Compound & Space group & Method & Remark & Excess enthalpy over a mechanical mixture of P-6m2 GeC and P-6m2 SiC [meV/atom] \\
\hline
trigonal C6Ge5Si & P31m, trigonal & revPBE & doubtful: it includes the strain energy of another functional's geometry & 2.047 \\